crystal	case	method	remark	quadrupole coupling C_Q of ⁶⁷Zn [MHz]
InGaZnO4 in a low-density amorphous state at 5.24 g/cm³	Zn atom (bonded to 4 O; 3.77 Å from the defect) at an O vacancy holding one H (charge +1; as H on metal; the missing O was bonded to 1 Ga and 2 Zn; nearest metals Ga at 1.9 Å, Zn at 2.1 Å, Zn at 2.2 Å, Zn at 3.0 Å and Ga at 3.0 Å)	HSE06 on r2SCAN geometries	such values missed their lab check; a learned potential made the glass; includes a lasting rearrangement of the glass	23.2